With r2SCAN, from the Fermi surface, we obtain for mercuric oxide [Pm-3m, No. 221] a mean plasma frequency of 2.14 eV.
With r2SCAN, from the Fermi surface, we obtain for L12 Ir$_3$Ti a mean plasma frequency of 5.88 eV.
With r2SCAN, from the Fermi surface, we obtain for InCu$_4$Lu [P6$_3$mc, No. 186] a mean plasma frequency of 2.35 eV.
With r2SCAN, from the Fermi surface, we obtain for In$_3$Pd$_2$ [P-3m1, No. 164] a mean plasma frequency of 5.75 eV.
With r2SCAN+rVV10, from the Fermi surface, we obtain for Mg6GaGe2 [Immm] a mean plasma frequency of 3.31 eV.
Calculations on SnPd$_2$Ba$_2$ [Immm, No. 71] with r2SCAN+rVV10, from the Fermi surface yield a mean plasma frequency of 3.67 eV.
With r2SCAN, from the Fermi surface, we obtain for Al$_2$Cu$_4$Li$_3$ [P-3m1, No. 164] a mean plasma frequency of 7.53 eV.
With r2SCAN, from the Fermi surface, we obtain for CuRhCa [Imma, No. 74] a mean plasma frequency of 3.74 eV.
With r2SCAN, from the Fermi surface, we obtain for D022 niobium trialuminide a mean plasma frequency of 1.62 eV.
Calculations on AlAg$_3$ [P6$_3$/mmc, No. 194] with r2SCAN, from the Fermi surface yield a mean plasma frequency of 7.94 eV.